DFT results

formula, case, theory, "fluorine-zinc distance in the transition-state geometry, for the bond that forms [Å]", "phosphorus-oxygen distance in the transition-state geometry, for the bond that forms [Å]", interatomic P-F distance in the activated complex (bond cleaved by the reaction) [Å], ν_imag of the transition state (lower bound) [cm⁻¹]
bare (10-10) face of hexagonal wurtzite ZnO, "ligand transfer O* + PF5 → O-PF4* + F*, which hands F to a top Zn atom (originally bonded to 3 O), 1.34 nm² cell", r²SCAN+rVV10, 2.19, 1.60, 2.39, 123